Computed values

* diamond-cubic Ge (Fd-3m): PBEsol (remark: without LO-TO splitting) top optical phonon 285 cm⁻¹ [measured: highest zone-centre phonon = 300.7 cm⁻¹ (diamond, single crystal, 298 K, Raman scattering)]
* Ti2ZrPb3O9 (P4/mmm): PBEsol (remark: without LO-TO splitting) top optical phonon 737 cm⁻¹